DFT results

Within rVV10, sodium at the lead position in orthorhombic PbO (1 out of 16) is found to have a lattice parameter along the a axis of 5.891 Å, a cell length b of 5.523 Å, a c of 4.846 Å, an average distance from the dopant site to its 4 nearest neighbors of 2.376 Å and an atomic volume change ΔΩ/Ω_0 of -1.594 %. Within r2SCAN meta-GGA, Cu2HgSnS2Te2 in Fmm2, no. 42 is found to have a lattice parameter along the a axis of 8.379 Å, a cell length b of 8.395 Å and a c of 11.66 Å. Within r2SCAN meta-GGA, InAl5P2As4 in Pm is found to have a lattice parameter along the a axis of 6.954 Å, a cell length b of 4.011 Å and a c of 9.851 Å. Within r2SCAN meta-GGA, Ti3FeS6 in P-31c, no. 163 is found to have a lattice parameter along the a axis of 6.010 Å and a c of 11.49 Å. Within DFT (PBEsol), iron at the cobalt position (site 4 of 4) in IrCo in R3m, no. 160 (25% Fe substitution) (remark: not the ground state) is found to have a lattice parameter along the a axis of 2.638 Å, a c of 49.90 Å, an average distance from the dopant site to its 12 nearest neighbors of 2.606 Å and an atomic volume change ΔΩ/Ω_0 of 0.422 %. Zinc at the aluminum position in Ba2WAlO6 in Fm-3m, no. 225 (1 out of 4) was studied in r2SCAN meta-GGA, where its lattice parameter along the a axis equals 7.979 Å, its average distance from the dopant site to its 6 nearest neighbors equals 2.099 Å and its atomic volume change ΔΩ/Ω_0 equals 1.960 %. In6Ga2As5Sb3 in Pm was studied in r2SCAN meta-GGA, where its lattice parameter along the a axis equals 8.734 Å, its cell length b equals 4.363 Å and its c equals 12.35 Å. MgZn5S5Se in Cm, no. 8 was studied in HSE06 hybrid DFT, where its lattice parameter along the a axis equals 16.99 Å, its cell length b equals 3.896 Å and its c equals 7.788 Å. Within r2SCAN meta-GGA, Fe3Co4NiB4 in Amm2 is found to have a lattice parameter along the a axis of 7.038 Å, a cell length b of 4.158 Å and a c of 7.226 Å. Within r2SCAN meta-GGA, LaSF in Pnma, no. 62 is found to have a lattice parameter along the a axis of 6.931 Å, a cell length b of 4.215 Å and a c of 9.293 Å. Within r2SCAN meta-GGA, sodium at the zirconium position (site 1 of 3) in Zr5NbC5 in C2/m, no. 12 (1 out of 15) is found to have a lattice parameter along the a axis of 10.43 Å, a cell length b of 4.650 Å, a c of 6.654 Å, an average distance from the dopant site to its 4 nearest neighbors of 2.442 Å and an atomic volume change ΔΩ/Ω_0 of 0.344 %. Within r2SCAN meta-GGA, mercury at the cadmium position in wurtz-stannite Li2CdGeO4 (1 out of 4) is found to have a lattice parameter along the a axis of 6.692 Å, a cell length b of 5.426 Å, a c of 5.153 Å, an average distance from the dopant site to its 4 nearest neighbors of 2.276 Å and an atomic volume change ΔΩ/Ω_0 of 0.493 %. PtSi in I4/mcm, no. 140 was studied in r2SCAN meta-GGA, where its lattice parameter along the a axis equals 8.233 Å, its c equals 4.630 Å, its crystallographic density D_x equals 9.448 g/cm^3, its average nearest-neighbor distance equals 2.425 Å and its min. internuclear distance equals 2.425 Å. When PtSi (MnP type, Pnma) is measured, the density is 12.394 g/cm³ (X-ray density). RaHfS3 in Amm2, no. 38 was studied in DFT (PBEsol), where its lattice parameter along the a axis equals 4.971 Å, its cell length b equals 7.030 Å and its c equals 7.030 Å. Within HSE06 hybrid DFT, Bi substituting for Sb in RbSrSb in P4/nmm (1 in 8) is found to have a lattice parameter along the a axis of 5.686 Å, a c of 8.596 Å, an average distance from the dopant site to its 5 nearest neighbors of 3.435 Å and an atomic volume change ΔΩ/Ω_0 of 0.563 %. rhombohedral Zn2GeO4 was studied in r2SCAN meta-GGA, where its lattice parameter along the a axis equals 14.25 Å and its c equals 9.515 Å. In the lab, it shows a = 14.19, c = 9.46 Å (R-3). Germanium at the silicon position (site 1 of 5) in Ti3Si5C8 in R3m, no. 160 (20% Ge substitution) was studied in HSE06 hybrid DFT, where its lattice parameter along the a axis equals 3.170 Å, its c equals 63.25 Å, its average distance from the dopant site to its 4 nearest neighbors equals 1.958 Å and its atomic volume change ΔΩ/Ω_0 equals 1.823 %. TaMo in C2/m, no. 12 was studied in r2SCAN meta-GGA, where its lattice parameter along the a axis equals 9.700 Å, its cell length b equals 4.535 Å, its c equals 5.523 Å, its crystallographic density D_x equals 13.75 g/cm^3, its average nearest-neighbor distance equals 2.748 Å and its lattice angle β of the conventional cell equals 124.4 °. Within r2SCAN meta-GGA, mercury at the cadmium position (site 4 of 7) in Cd7Se2Te5 in R3m, no. 160 (1 out of 21) is found to have a lattice parameter along the a axis of 4.556 Å, a c of 78.03 Å, an average distance from the dopant site to its 4 nearest neighbors of 2.779 Å and an atomic volume change ΔΩ/Ω_0 of 0.129 %. Within HSE06 hybrid DFT, RbGeBr2I in P2_1/m, no. 11 is found to have a lattice parameter along the a axis of 6.383 Å, a cell length b of 7.550 Å and a c of 8.881 Å. Within r2SCAN meta-GGA, BaAg2GaGe in P4/nmm is found to have a lattice parameter along the a axis of 4.602 Å, a c of 10.94 Å, a crystallographic density D_x of 7.099 g/cm^3, an average nearest-neighbor distance of 2.848 Å and a min. internuclear distance of 2.681 Å. Pd12CuSn3 in P4/mmm, no. 123 was studied in r2SCAN meta-GGA, where its lattice parameter along the a axis equals 3.990 Å and its c equals 15.64 Å. Iron at the nickel position in ScRhNiZn in F-43m, no. 216 (1 out of 8) was studied in r2SCAN meta-GGA, where its lattice parameter along the a axis equals 6.087 Å, its average distance from the dopant site to its 8 nearest neighbors equals 2.606 Å and its atomic volume change ΔΩ/Ω_0 equals -0.123 %. Gallium at the zinc position (4-fold site) in LaZn3N3 in P6_3/mmc, no. 194 (1 out of 18) was studied in r2SCAN meta-GGA, where its lattice parameter along the a axis equals 3.482 Å, its c equals 17.72 Å, its average distance from the dopant site to its 4 nearest neighbors equals 2.026 Å and its atomic volume change ΔΩ/Ω_0 equals -0.389 %. Ta2W3MoN6 in Cm, no. 8 was studied in r2SCAN meta-GGA, where its lattice parameter along the a axis equals 12.54 Å, its cell length b equals 2.889 Å and its c equals 7.605 Å. K2Zn3O4 in C2/c, no. 15 was studied in r2SCAN meta-GGA, where its lattice parameter along the a axis equals 14.74 Å, its cell length b equals 6.359 Å and its c equals 5.711 Å. Na substituting for K (site 3 of 3) in K3TaNb2O9 in Pm (1 in 6) was studied in r2SCAN meta-GGA, where its lattice parameter along the a axis equals 4.027 Å, its cell length b equals 3.967 Å, its c equals 12.03 Å, its average distance from the dopant site to its 12 nearest neighbors equals 2.825 Å and its atomic volume change ΔΩ/Ω_0 equals -0.671 %. Within r2SCAN+rVV10, platinum at the lead position in clausthalite (PbSe) (3.7% Pt substitution) is found to have a lattice parameter along the a axis of 6.109 Å, an average distance from the dopant site to its 6 nearest neighbors of 2.709 Å and an atomic volume change ΔΩ/Ω_0 of -1.538 %. Within r2SCAN meta-GGA, silicon at the gallium position in Cu6ZnGa in P-6m2, no. 187 (1 out of 6) is found to have a lattice parameter along the a axis of 5.140 Å, a c of 4.181 Å, an average distance from the dopant site to its 12 nearest neighbors of 2.542 Å and an atomic volume change ΔΩ/Ω_0 of -0.373 %. V3Fe2 in P4/mmm, no. 123 was studied in r2SCAN meta-GGA (remark: doubtful), where its lattice parameter along the a axis equals 2.941 Å, its c equals 14.74 Å, its crystallographic density D_x equals 6.890 g/cm^3, its average nearest-neighbor distance equals 2.542 Å and its min. internuclear distance equals 2.537 Å. BaCuAs in P2_13, no. 198 was studied in r2SCAN meta-GGA, where its lattice parameter along the a axis equals 6.705 Å. Within r2SCAN meta-GGA, La2Ag2Al3 in C2/m, no. 12 is found to have a lattice parameter along the a axis of 10.99 Å, a cell length b of 4.611 Å and a c of 6.870 Å.